formula & symmetry & theory & G-modulus [GPa] & E-modulus [GPa] & expt. \\
\hline
SrGdO₂F & Pnma, no. 62 & r2SCAN meta-GGA & 44 & 113 & - \\
Cu6Al19Se32 & Cm & r2SCAN meta-GGA & 25 & 64 & - \\
Sc₃VO & P4/mmm, no. 123 & r2SCAN meta-GGA & 58 & 145 & - \\
CoPt & P6₃/mmc, no. 194 & r2SCAN meta-GGA & 88 & 233 & CoPt (phase not stated): Young's modulus 196.13 GPa (tempered after quenching, partly ordered) \\
A15 Mo₃Sn & - & DFT (PBEsol) & 110 & 287 & - \\
LiMnAl2 & P4/mmm & r2SCAN meta-GGA & 54 & 120 & - \\
Cs₂SrTaO₄F & Cmcm, no. 63 & r2SCAN meta-GGA & 21 & 55 & - \\
BeCN₂ & P2₁/c, no. 14 & r2SCAN meta-GGA & 115 & 288 & - \\
Ni₅OF₈ & P-1, no. 2 & r2SCAN+U & 44 & 117 & - \\
Ni₂W(CN)₈ & I4/mcm, no. 140 & r2SCAN meta-GGA & 18 & 47 & - \\
LiVO3 & P-1 & r2SCAN+U & 21 & 54 & - \\
Zr₇WB₁₆ & P6/mmm, no. 191 & r2SCAN meta-GGA & 226 & 522 & - \\
NbCr₄N & P4/nmm, no. 129 & r2SCAN meta-GGA & 141 & 329 & - \\
Na₃SiTe₃ & P2₁/c, no. 14 & r2SCAN+rVV10 & 11 & 28 & - \\
AlSiAsO₆ & P4₂nm, no. 102 & r2SCAN meta-GGA & 182 & 444 & - \\
BaIrGeO & P4/nmm, no. 129 & r2SCAN+rVV10 & 56 & 146 & - \\